Calculated properties

Within transition-state theory on HSE06-D3(BJ)//r2SCAN+rVV10, the reaction O-H* + MoO2Cl2 → O-MoO2Cl* + HCl at a full inhibitor layer of (diethylamino)trimethylsilane (bound by SiMe3(NEt2) + H* → SiC3H9* + C4H11N; 2.8 per nm²) on amorphous SiO2 with 4.1 OH per nm² (1.45 nm² cell, gas at 10 Pa) (remark: not checked against measurements; one patch of a glass that a learned potential made; the slab has a lower form; with estimated vibrations) is found to have a log10 of the site-normalised net rate (s⁻¹) at 250 °C, parallel reactions not considered of -7.6, a log10 of the site-normalised net rate (s⁻¹) at 400 °C, parallel reactions not considered of -6.2 and a log10 of the site-normalised net rate (s⁻¹) at 550 °C, parallel reactions not considered of -5.2.

Within CCSD(T)//ωB97X-D3(BJ), the dissociative (e,2e) reaction of gas-phase CaBr yielding Ca⁺ and atomic Br (remark: not checked against measurements) is found to have a thermochemical reaction threshold ΔE(0 K) of 9.58 eV.

Within scalar-relativistic MP2, an isolated system of one neutral niobium atom and one neutral rhodium atom (state: lowest found, energy reference: free atoms) (remark: not checked against measurements) is found to have an interaction potential at an internuclear distance of 1 Å of 180.4 eV, an interaction potential at an internuclear distance of 1.1 Å of 106.5 eV, an interaction potential at an internuclear distance of 1.2 Å of 62.31 eV and an interaction potential at an internuclear distance of 1.3 Å of 34.58 eV.

Within ωB97M-V//PBE0-D3(BJ), the gas-phase reaction GaH2(SMe) → GaH + MeSH (remark: not checked against measurements) is found to have a molar enthalpy of reaction, Δ_rH_m, at 298 K of 146.5 kJ mol⁻¹, a reaction Gibbs free energy at 298 K and 1 bar of 106 kJ mol⁻¹, a reaction Gibbs free energy at 500 K and 1 bar of 78 kJ mol⁻¹ and a reaction Gibbs free energy at 700 K and 1 bar of 51 kJ mol⁻¹.

The reaction Ru(chd)(CO)3 → Ru(chd)(CO)2* + CO (Ru(chd)(CO)3 = tricarbonyl(1,3-cyclohexadiene)ruthenium) on amorphous Al2O3 film surface with an areal OH density of 7.2/nm² (surface cell area 1.11 nm², p = 10 Pa) was studied in transition-state theory on optB88-vdW//r2SCAN+rVV10 (remark: not checked against measurements; one patch of a glass that a learned potential made; other bonds change too; the slab has a lower form), where its Ea for desorption of the gaseous product (Arrhenius, 250 °C) equals 0.20 eV and its decadic logarithm of the rate constant for release of the gaseous product from the surface in s⁻¹ at 250 °C equals 12.3.

The Pt_Si-N_Si associate in diamond cubic Si (charge 0, spin 1/2, about C1 symmetry, nucleus: Pt with 3 Si at 2.33 to 2.37 Å and 1 N at 2.48 Å, part of the defect and with the most spin) was studied in DD-PBE0 on HSE06 geometries (remark: this charge is never the stable one), where its spin density integrated over the atom's Voronoi cell equals 0.235 electrons.

Within DD-r2SCAN, As on Hf's site in monoclinic HfO2 (P21/c) (net spin 0 μB at charge -3 and 1 μB at charge -4) (remark: one charge is never the lowest (negative U); the same atoms are lower as another defect; a lower electronic state was found; it has rearranged away from the named sites; the host also self-traps holes; such values missed their lab check) is found to have a vertical optical emission energy, defect to valence band, charge -4 before capture of 2.99 eV.

The removal of one surface atom as SiH4(g) on (010) face of orthorhombic NiSi (Pnma, b shortest), initially bare, with hydrogen adsorbed at an areal density of 10.6 atoms nm⁻² (periodic surface cell, 1.13 nm² in area) was studied in RPBE//r2SCAN+rVV10 (remark: not checked against measurements; a rebuilt layer, which a real surface needn't reach; an upper bound; the starting surface has a lower form), where its ΔE_rem (minimum over sites found, any ligands supplied by the surface) equals 2.08 eV.

Within DD-r2SCAN, an Y_La center in A-La2O3 (total spin moment of 0 μB in the 0 charge state and 1 μB in the -1 charge state) is found to have a total mass-weighted distortion ΔQ (0/-1) of 3.18 amu^½ Å and a maximum atomic displacement between charge states 0 and -1 of 0.16 angstrom.

cubic zinc-blende AlN with 12.5% of the cations substituted by Mg and 12.5% by Zr (zero pressure, one Al36Mg6Zr6N48 SQS) was studied in PBEsol (remark: not checked against measurements), where its energy relative to the wurtzite phase equals 52.0 meV per formula unit.

Within HSE06 on r2SCAN geometries, an O atom (neighbours Ga at 1.86 Å (which has 3 O), Zn at 1.95 Å (4 O), Zn at 2.09 Å (5 O), In at 2.27 Å (6 O); 3.51 Å from the defect) at an O vacancy holding one H (charge 0; as H on metal; the missing O was bonded to 1 In, 1 Ga and 1 Zn; nearest metals Ga at 2.0 Å, In at 2.0 Å, Zn at 2.1 Å, Zn at 2.8 Å and Ga at 3.0 Å) in amorphous InGaZnO4 (cooled at 3 K/ps) (remark: not checked against measurements; a learned potential made the glass; it may ionize in a larger cell; this form is never the stable one in HSE06) is found to have an isotropic component of the ¹⁷O hyperfine tensor of -43.3 MHz, a principal value of A(¹⁷O) with the smallest magnitude of -35.8 MHz, a ¹⁷O HFC tensor principal value of intermediate magnitude of -36.1 MHz and a principal ¹⁷O hyperfine coupling constant of largest magnitude of -58.0 MHz.

Within r2SCAN, the Σ83 (735)[11-2] symmetric tilt grain boundary in fcc Cu (remark: not checked against measurements) is found to have a W_sep of 2.69 J/m².